At the r2SCAN+rVV10 level, the reaction Hf(MeCp)2Me(OMe) → Hf(MeCp)2(OMe)* + Me* (Hf(MeCp)2Me(OMe) = methoxo(methyl)bis(methylcyclopentadienyl)hafnium) on amorphous WO3 with 4.1 OH per nm² (a model of tungsten's native oxide) (1.46 nm² cell) (remark: one patch of a glass that a learned potential made) shows a Bader charge on the reacting W atom in the transition state of 3.00 e, a Bader charge on the reacting O atom in the transition state of -0.98 e, a Bader charge on the reacting Hf atom in the transition state of 2.32 e and a Bader charge on the reacting C atom in the transition state of -0.46 e.
At the r2SCAN+rVV10 level, the reaction HfCl4 → HfCl3* + Cl* at a full inhibitor layer of trimethoxy(phenyl)silane (bound by SiPh(OMe)3 → SiC9H13O3* + ½ H2; 1.3 per nm²), less one molecule per cell, on W (110), bare (simulation cell cross-section 1.48 nm²) shows a Bader charge on the reacting W atom in the transition state of 0.08 e, a Bader charge on the reacting Hf atom in the transition state of 1.85 e and a Bader charge on the reacting Cl atom in the transition state of -0.67 e.